Compound  Space group  Case  Method  Remark  Result
monoclinic Cu3In2AlO6  C2/m  +4.5% equibiaxial strain in (010), other strain components zero  MACE-MPA-0 (machine-learned potential)  -  strain energy 51.22 meV atom⁻¹; avg. in-plane stress (+ = tension) 12.65 GPa
Sn3PtSe8  P-3m1  -1.6% biaxial strain in the (0001) plane  rev-vdW-DF2  -  strain energy 4.880 meV atom⁻¹; avg. in-plane stress (+ = tension) -2.014 GPa
orthorhombic InGa3P2As2  Pmm2  +1% (001) biaxial strain  MACE-MPA-0 (machine-learned potential)  -  strain energy 1.343 meV atom⁻¹; avg. in-plane stress (+ = tension) 0.887 GPa
α-quartz germanium oxide  -  +2.4% (0001) biaxial strain  PET-OMat-S (machine-learned potential)  -  strain energy 3.421 meV atom⁻¹; avg. in-plane stress (+ = tension) 1.555 GPa
Chevrel-phase Mo6SnS8  -  -0.8% (10-10) biaxial strain  SevenNet-0 (machine-learned potential)  -  strain energy 0.809 meV atom⁻¹; avg. in-plane stress (+ = tension) -0.839 GPa
orthorhombic TiNbGe2  Amm2  +1.5% equibiaxial strain in (100), other strain components zero  r2SCAN+SOC  doubtful: it includes the strain energy of another functional's geometry  strain energy -3.292 meV atom⁻¹
B2O3  R-3c  +3% biaxial strain in the (0001) plane  rev-vdW-DF2  -  strain energy 16.80 meV atom⁻¹; avg. in-plane stress (+ = tension) 8.814 GPa
tetragonal HfZrNbN3  I4mm  -2% (110) biaxial strain  DFT-r2SCAN  -  strain energy 20.66 meV atom⁻¹; avg. in-plane stress (+ = tension) -14.89 GPa